{"formula": "clean Cu(111) surface", "case": "surface Cu atom (bonded to 9 Cu, and to Al of the adsorbate; level with the adsorbate-free surface's top heavy atom; one of 2 alike) beside the adsorbed product of the step AlMe2(OiPr) → AlMe(OiPr)* + Me*, adsorbed at a surface density of 1.14 × 10¹⁴ per cm²", "xc": "r2SCAN+rVV10", "remark": "the product may have lower forms", "shortest Cu–Cu bond length [Å]": 2.47, "maximum Cu–Cu bond length [Å]": 2.57, "distance from surface Cu to the bonded Al atom of the adsorbate [Å]": 2.46}